First-principles data

orthorhombic SiC3 [Imm2]; PBE+D3(BJ); hole mass (harmonic mean over directions): 0.534 m_e
tetragonal In2S2Te [I4_1md]; PBEsol (remark: doubtful); hole mass (harmonic mean over directions): 2.163 m_e
monoclinic SnWO5 [Pm], +2.25% biaxial strain in the (010) plane; rSCAN; hole mass (harmonic mean over directions): 2.012 m_e
orthorhombic B2NP [Pmm2]; rev-vdW-DF2 (remark: doubtful); hole mass (harmonic mean over directions): 0.479 m_e
tetragonal sodium lanthanum tungstate [I-4]; r²SCAN+rVV10; hole mass (harmonic mean over directions): 2.507 m_e
monoclinic Sc2GeSiO7 [Cm]; PBE (remark: doubtful); hole mass (harmonic mean over directions): 3.008 m_e
cubic dipotassium sodium hexafluoroaluminate [Fm-3m]; PBE+D3(BJ) (remark: doubtful); hole mass (harmonic mean over directions): 3.678 m_e
monoclinic ordered W0.5Mo0.5S0.75Se1.25 [Pm], -2.4% biaxial strain in the (001) plane; PBE+D3(BJ); hole mass (harmonic mean over directions): 1.051 m_e; energy relative to the unstrained cell: 17.91 meV/atom; mean in-plane stress, positive in tension: -6.481 GPa
B3PAsSb [P3m1]; mBJ; hole mass (harmonic mean over directions): 0.289 m_e
ordered MoS1.5Se0.5, sheet; PBEsol; hole mass (harmonic mean over directions): 0.601 m_e
rhombohedral LiCd5O3F5 [R3m], +1% biaxial strain in the (0001) plane; PBEsol (remark: doubtful); hole mass (harmonic mean over directions): 1.743 m_e
NaNbSeS [P-6m2], -1.5% uniaxial strain along [0001]; LDA; hole mass (harmonic mean over directions): 0.632 m_e; energy relative to the unstrained cell: 1.753 meV/atom; uniaxial stress, positive in tension: -1.862 GPa